Calculated properties

[r2SCAN+rVV10] AcTe3 in No. 63: ΔHf = -1.25 eV atom⁻¹
[r2SCAN meta-GGA] Zr2NbC3 in No. 70: net magnetic moment μ = 0.00 μB per atom
[HSE06 hybrid DFT] CsCu2NbSe4 in No. 40: volume = 29.2 Å^3/atom
[HSE06 hybrid DFT] wolframite indium tantalate: computed energy band gap = 5.34 eV
[r2SCAN meta-GGA] PbCl2-type europium(II) fluoride: mass density = 7.15 g/cc, E_hull (compound itself excluded from the hull) = 6 meV/atom, cohesive energy (E_coh) = 5.40 eV atom⁻¹ [expt.: EuF2 (cubic, Fm-3m): density 6.5 g/cm³]
[r2SCAN meta-GGA] Zn2GaO2(BO3) in No. 55: K0 = 185 GPa
[r2SCAN meta-GGA] NaZn13-type LaCu13, H_i: total magnetic moment of the cell with one extra H atom relative to the pristine cell = 0.00 μ_B
[HSE06 hybrid DFT] Sc3AlO6 in No. 206: volume = 11.0 Å^3/atom